Simulation summary

amorphous InGaZnO4, O atom (bonded to 2 In and 2 Zn; 3.26 Å from the defect) at interstitial H (charge +1; as a hydroxyl; nearest metals Ga at 2.3 Å, Zn at 2.5 Å, Zn at 2.5 Å, In at 2.6 Å and Zn at 2.7 Å)
functional: LAK on r2SCAN geometries
remark: such values missed their lab check; a learned potential made the glass
C_Q(¹⁷O): 3.07 MHz